Formula & Space group & System & Functional & Remark & Result \\
\hline
MoTe2 & P-6m2 & sheet, 1 layer & EV93 & - & directionally averaged hole effective mass (harmonic mean) 0.656 m₀ \\
Ca3MgF8 & Pm-3m & - & LDA & - & directionally averaged hole effective mass (harmonic mean) 1.954 m₀ \\
Ga2AlB3As6 & Cm & neutral interstitial boron (B_{i}), 48-atom cell & r2SCAN & - & maximum change in position of a host atom 0.930 Å \\
La3Pd & Cmcm & neutral lanthanum vacancy (V_{La}) (15-fold site), 24-atom cell, Pd-rich & OFR2 & doubtful: it includes the strain energy of another functional's geometry & formation energy E_f 1.57 eV \\
ZrAu2Al2 & - & (100)-oriented film, about 8 Å thick, with In for the outermost Al & PBEsol & - & average nearest-neighbour interatomic distance 2.641 Å; vertical distance between the top and bottom atoms 8.137 Å \\
Cs2IrCl4Br2 & I4/mmm & - & LDA & doubtful: it includes the strain energy of another functional's geometry & formation energy from the elements -1.63 eV atom⁻¹ \\
Sr2GeO4 & P21/c & Pt substituting for Ge, 1 in 4 & HISS & doubtful & calculated widest gap in the density of states around E_F 2.468 eV \\
AuIn2Sn2Sb(11-20) surface & R-3m & 8.1 Å film & PBEsol & - & density of states within about 0.2 eV of the Fermi energy 0.605 states/eV per atom \\
La6GeBi2Te3 & C2/m & neutral interstitial bismuth (Bi_{i}), 36-atom cell & HSE06 & - & density of states within about 0.4 eV of the Fermi energy 0.309 states/eV per atom \\
Cs2HfBr2Cl3I & Fmm2 & - & vdW-DF-cx & - & volume 34.9 Å3/atom \\
Ca2CdSbBr3 & P4/mmm & - & mBEEF & - & density of states within about 0.4 eV of the Fermi energy 0.198 states/eV per atom \\
SrLa2Cu6 & P6/mmm & (10-10) surface, 6.4 Å film & PBEsol & - & specific surface energy 1.27 J m⁻² \\
LaScPt2Zn(100) surface & I-4m2 & 4.1 Å film & PBEsol & - & calculated bandgap 0.00 eV \\
Co6BSn2 & Fm-3m & - & r2SCAN & - & largest on-site spin moment 0.720 Bohr magnetons \\
MgPb4S4Se & C2/m & - & TASK & - & calculated bandgap 1.68 eV \\
KBiSTe & R3m & - & HSE06 & - & formation energy from the elements -0.74 eV atom⁻¹ \\
Ga3AlN4(11-20) surface & R3m & 7.9 Å film & optB88-vdW & - & E_vac − E_VBM 5.75 eV \\
SrV2O6 (strontium metavanadate) & C2/m & - & HSE06 & doubtful & effective mass of electrons 1.78 m₀ \\
La2Sc2Ge2N & I4/mmm & neutral antisite germanium on the scandium sublattice (Ge_{Sc}), 35-atom cell, from the pure elements & r2SCAN & - & formation energy E_f 3.35 eV \\
Sr2FeAuO6(11-20) surface & R-3 & 5.6 Å film & r2SCAN & not the ground state & net spin moment 0.30 μB/atom \\
MgScPd4Sn2 & R-3m & (11-20) surface, 9.1 Å film & r²SCAN+SOC & - & work function Φ 4.10 eV \\
Ti3Pt & Pm-3n & silicon-on-platinum substitution (Si_{Pt}), 1 in 8 & r2SCAN & - & ΔE_sub 0.57 eV \\
NiAuSn6(110) surface & C2/m & 9.9 Å film & r2SCAN & - & density of states within about 0.2 eV of the Fermi energy 0.489 states/eV per atom \\
TaNi5(100) surface & Cmmm & 7.2 Å film & r2SCAN & - & average nearest-neighbour interatomic distance 2.425 Å; film thickness measured between the outermost atomic centers 5.393 Å; closest atom–atom distance 2.381 Å \\